{"formula": "KGaTe2", "sg": "I-42d", "xc": "HSE06", "computed band gap [eV]": 2.12}
{"formula": "ZnSc2O4", "sg": "Fd-3m", "xc": "HSEsol", "computed band gap [eV]": 4.88}
{"formula": "BiAuO2", "sg": "C2/c", "xc": "HSE06", "computed band gap [eV]": 2.28}
{"formula": "Al2V4O9", "sg": "P-3c1", "xc": "HSE06", "computed band gap [eV]": 2.18}
{"formula": "BaFe(SO4)2", "sg": "P-1", "xc": "r2SCAN+U", "computed band gap [eV]": 3.49}
{"formula": "CsAg6Cl12", "sg": "R-3", "xc": "r2SCAN+rVV10", "computed band gap [eV]": 0.00}
{"formula": "Pd5Ag2Sb", "sg": "I4/mmm", "xc": "r²SCAN", "computed band gap [eV]": 0.00}
{"formula": "Sc3MoO6", "sg": "R-3", "xc": "HSE06", "computed band gap [eV]": 3.02}